DFT results

Sr2Mg2Zn3AgSi4 (Cm) / DFT-r2SCAN / calculated E<sub>g</sub> 0.00 eV